## phenol adsorbed on fluorinated α-Al2O3(0001), with 15.3 bridging F per nm², coverage 0.73 per nm², intact
r²SCAN+rVV10 results
net Bader charge on the adsorbate: 0.04 e
vacuum level shift on adsorption: 0.01 eV

## SiMe3Cl adsorbed on hydroxylated β-Ga2O3(010), with 5.8 terminal OH and 5.8 bridging OH per nm², coverage 0.73 per nm², intact
r²SCAN+rVV10 results
remark: at best metastable, as a reacted form is lower in r2SCAN+rVV10
net Bader charge on the adsorbate: 0.02 e
vacuum level shift on adsorption: -0.42 eV

## CHNC on Mo(111)
rev-vdW-DF2 results
net Bader charge on the adsorbate: -1.63 e
work function change on adsorption (one adsorbate per 1.2 nm²): 0.12 eV
highest harmonic wavenumber of the adsorbate: 2945 cm-1

## AsH3 on low-cristobalite SiO2(101) with OSiMe3 and OH densities of 2.4 and 2.4 per nm², respectively, coverage 0.61 per nm², intact
r²SCAN+rVV10 results
remark: one of several forms of this termination
net Bader charge on the adsorbate: 0.04 e
vacuum level shift on adsorption: -0.01 eV